Calculated properties

An O atom (neighbours Ga at 1.82 Å (which has 4 O), In at 2.03 Å (6 O), In at 2.16 Å (6 O)) in amorphous In-Ga oxide (In:Ga = 1:1) (defect-free, quenched sample 4) was studied in DFT (r2SCAN) (remark: not checked against measurements; a learned potential made the glass), where its initial-state O 1s core-level binding energy shift relative to the O average in the defect-free film equals -0.16 eV. Within r2SCAN-D4//ωB97X-D3(BJ), the gas-phase dissociative ionization e⁻ + SiMe(NC4H8) → SiMe⁺ + NC4H8 + 2 e⁻ (ligand: pyrrolidino) (remark: not checked against measurements) is found to have an E_th (thermochemical, 0 K) of 10.91 eV. Within r2SCAN+rVV10, a C atom (bonded to 3 C and Mg; one of 2 alike) of intact adsorbed Mg(EtCp)2 on α-cristobalite SiO2(101) surface with 4.9 single silanol groups per nm² (adsorbate coverage of 0.61 per nm²) is found to have a smallest bond length d(C–C) of 1.42 angstrom, a longest C-C bond distance of 1.50 angstrom, a d_C-Mg of 2.40 angstrom and a height above the topmost non-hydrogen atom of the adsorbate-free surface of 2.5 angstrom. gaseous AsH(tBu) (name: (tert-butyl)hydridoarsenic) was studied in ωB97X-D3(BJ), where its distance from the arsenic centre to a ligand hydrogen atom equals 1.527 angstrom, its distance from the arsenic centre to a ligand carbon atom equals 1.983 angstrom and its θ(C–As–H) equals 94 deg. Within hybrid DFT (HSE06), the Pt(Si)–C(Si) center in Si (silicon) (charge -1, spin 1/2, about Cs symmetry, nucleus: Si with 3 Si at 2.37 Å and 1 Pt at 2.40 Å, 2.4 Å from the atom with the most spin) is found to have a spin-up minus spin-down electron count in the atom's Voronoi cell of 0.193 electrons, an atomic s spin population ρ_s (PAW sphere) of 0.023 electrons and an atomic p spin population ρ_p (PAW sphere) of 0.062 electrons. the gas-phase reaction MoF6 + Si(NH2)(OSiH3)3 → Mo(NH2)F5 + SiF(OSiH3)3 (second reactant: a molecular model of an amino group on oxide; surface modeled: silicon oxynitride) was studied in ωB97X-D3(BJ), where its S(TS) − S(separated reactants) at 298 K and 1 bar on the singlet spin surface equals -227.0 J/(mol K) and its zero-point energy of the singlet transition state relative to the separated reactants equals 14.2 kJ mol⁻¹. Within TASK on r2SCAN+rVV10 geometries, the Mo/o-Hf0.5Zr0.5O2/Mo stack in short circuit ((001)-oriented Pca2_1 film, (110)-oriented metal) (8 cation planes thick, ordered alloy, bcc Mo strained to fit the film, single domain, polarization counted from cubic fluorite, with Si in place of all the outermost cations at its top interface, polarized away from the top interface) (remark: not checked against measurements) is found to have a ΔΦ_Bn (top interface, vs. stoichiometric interface) of -0.17 eV. aqueous [Co(SO4)(H2O)5]⁺ (octahedral, singlet, ligand bound by 1 sulfuryl O; ligand, in any protonation state: sulfate) was studied in ωB97M-V/SMD//B3LYP-D4 with no outer waters, where its ε_HOMO equals -10.501 eV, its energy of the lowest unoccupied molecular orbital (which may be diffuse) equals -1.070 eV, its gas-to-solution transfer energy (continuum solvent model) equals -555.7 kJ mol⁻¹ and its electric dipole moment μ (centre-of-mass origin) equals 27.26 D. the dissociation of adsorbed CH2CNHCH into adsorbed CH2CNHC and H on Ru(0001) was studied in harmonic transition-state theory on rev-vdW-DF2 (remark: this method missed its lab check on barriers), where its log10(k_f/s⁻¹) at 200 °C equals 9.3, its log10(k_f/s⁻¹) at 300 °C equals 10.0, its log10(k_f/s⁻¹) at 400 °C equals 10.4 and its common logarithm of the rate constant of the back reaction in s⁻¹ per site, at 300 °C and unit coverages equals 6.8. Within DD-r2SCAN, Re on Hf's site in monoclinic HfO2 (P21/c) (net spin 2 μB at charge +1 and 3 μB at charge 0) (remark: a lower electronic state was found; the host also self-traps holes; from an extrapolated curve; such barriers missed their lab check, and real ones can be far lower) is found to have a classical h⁺ capture barrier (CCD curve crossing, q_initial = 0) of 0.79 eV. a free-standing rock-salt (Fm-3m) MgO(110) slab with 10 cation layers (double-sided adsorption, 2 HF per side per (2×2) cell of 50 Å²) was studied in r2SCAN+rVV10 (remark: not checked against measurements), where its average bond distance in metal layer 1 counting inward from the surface (mean of top and bottom) equals 2.006 angstrom, its average bond distance in metal layer 2 counting inward from the surface (mean of top and bottom) equals 2.072 angstrom, its average bond distance in metal layer 3 counting inward from the surface (mean of top and bottom) equals 2.096 angstrom, its average bond distance in metal layer 4 counting inward from the surface (mean of top and bottom) equals 2.092 angstrom and its average bond distance in metal layer 5 counting inward from the surface (mean of top and bottom) equals 2.094 angstrom. Within r2SCAN+rVV10, a surface Ti atom (bonded to 8 Si, and to Xe of the adsorbate; 0.1 Å below the adsorbate-free surface's top heavy atom) beside reacted XeF2 (split into Xe (on Ti) and 2 × F (on Ti)) on bare C54-TiSi2(001) (coverage 0.64 per nm²) (remark: the thin slab distorts; the surface is metastable, as it has a lower form; other products may be lower) is found to have a shortest Ti-Si bond distance of 2.54 angstrom, a distance from Ti to its farthest bonded Si neighbor of 2.99 angstrom and a Ti–Xe bond length to the adsorbate of 3.09 angstrom. A surface Co atom (bonded to 7 Si, and to Cl of the adsorbate; 0.5 Å below the adsorbate-free surface's top heavy atom) beside reacted InCl3 (split into Cl2In (on Co and Si) and Cl (on Co and Si)) on pristine CoSi2(111) terminated by a complete Si–Co–Si triple layer (adsorbate coverage of 0.91 per nm²) was studied in PBEsol ΔSCF on r2SCAN+rVV10 geometries (remark: its lab check passed, but had no case like this; other products may be lower), where its Co 2p3/2 binding energy shift relative to the substrate peak equals -0.23 eV. the gas-phase dissociative electron attachment e⁻ + ZrF4(SMe2) → ZrF4⁻ + Me2S was studied in PBE0-D3(BJ)//ωB97X-D3(BJ) (remark: not checked against measurements), where its E_th (thermochemical, 0 K) equals 0.16 eV. Within LAK + Boltzmann transport with a constant mean free path, MoTe2 (molybdenum ditelluride) (P2_1/m, monoclinic) (r2SCAN cell and atomic positions, with c > a > b) (remark: not checked against measurements; without dispersion, so weakly bound layers or chains may lie too far apart; its Fermi surface is small, so slight doping could change this greatly) is found to have a three-axis-averaged transverse orbital Δρ/ρ(0) at Bℓ = 100 T nm (ℓ the mean free path) of 5.2 %, a three-axis-averaged transverse orbital Δρ/ρ(0) at Bℓ = 1000 T nm (ℓ the mean free path) of 150 %, a longitudinal orbital MR ratio [ρ(B) − ρ(0)]/ρ(0) at Bℓ = 100 T nm, three-axis mean of 0.96 % and a longitudinal orbital MR ratio [ρ(B) − ρ(0)]/ρ(0) at Bℓ = 1000 T nm, three-axis mean of 11 %. the gas-phase reaction NbEt5 → NbHEt4 + C2H4 was studied in transition-state theory on ωB97M-V (remark: not checked against measurements; the saddle lies below the separated products), where its log10 k∞ (s⁻¹) at 200 °C equals 1.1, its log10 k∞ (s⁻¹) at 300 °C equals 3.1 and its log10 k∞ (s⁻¹) at 400 °C equals 4.5. Within r2SCAN+rVV10, h-BN-like bulk GaN (layers kept flat) with 33.3 cat.% Sc filling consecutive basal planes one at a time (Ga32Sc16N48 supercell, cell shape and volume relaxed to zero stress) is found to have an effective CN of Sc of 4.5, a mean Sc bond length of 2.084 angstrom, an effective CN of Ga of 4.6, a mean Ga bond length of 2.048 angstrom, an effective CN of N of 4.5 and a mean N bond length of 2.060 angstrom. Within ωB97M-V//ωB97X-D3(BJ), the gas-phase formation of WO2(C2H5)Cl and Zn(C2H5)Cl from WO2Cl2 and Zn(C2H5)2 via ligand exchange (remark: not checked against measurements) is found to have an enthalpic barrier at 298 K from infinitely separated reactants along the singlet reaction path of -2.6 kJ mol⁻¹. Within r2SCAN-D4//ωB97X-D3(BJ), the gas-phase dissociative ionization e⁻ + Co(CO)(NO)(CNMe) → Co(NO)(CNMe) + CO⁺ + 2 e⁻ (CNMe: methyl isocyanide) (remark: not checked against measurements) is found to have an E_th (thermochemical, 0 K) of 15.80 eV. *MoOCl4 + *SiCl3 → *MoOCl3 + *SiCl4 on Si-terminated tetragonal-phase MoSi2(112) was studied in harmonic transition-state theory on r2SCAN+rVV10//rev-vdW-DF2 (remark: the same calculation in rev-vdW-DF2 missed its lab check on barriers; the surface itself rearranges; a lower path, on which other bonds change too, may exist; a much lower path may exist; further bonds break past the saddle), where its common logarithm of the rate constant of the forward reaction in s⁻¹ per site, at 200 °C and unit coverages equals -11.7, its common logarithm of the rate constant of the forward reaction in s⁻¹ per site, at 300 °C and unit coverages equals -7.4 and its common logarithm of the rate constant of the forward reaction in s⁻¹ per site, at 400 °C and unit coverages equals -4.3. Within DD-PBE0, missing oxygen atom in amorphous In-Ga-Zn oxide with In, Ga and Zn in the atomic ratio 3:1:1 (168-atom supercell, sample 2, E_F at the CBM, referenced to ½O2) (remark: a learned potential made the glass; not checked against measurements) is found to have a min. E_f over sites (charge state +2) of 1.59 eV and a min. E_f over sites (charge state 0) of 2.62 eV. A Ga atom (bonded to 4 O at 1.81 to 1.89 Å) in low-density a-InGaZnO4 model with ρ = 5.53 g·cm⁻³ (defect-free quenched configuration #8) was studied in HSE06 on r2SCAN geometries (remark: such values missed their lab check; a learned potential made the glass), where its NQCC C_Q for Ga-71 equals -17.2 MHz. the gas-phase reaction AsCl2(NiPr2) → AsCl2 + NiPr2 was studied in PBE0-D3(BJ) (remark: not checked against measurements), where its enthalpy of bond dissociation at 298 K equals 236.3 kJ mol⁻¹ and its ΔS_rxn at 298 K and 1 bar equals 196 J/(mol K). zb-AlN:Ca,V with Ca on 8.33% and V on 4.17% of cation sites (fully relaxed, single Al42Ca4V2N48 SQS) was studied in DFT-PBEsol (remark: not checked against measurements), where its unit-cell dimension a equals 4.449 angstrom.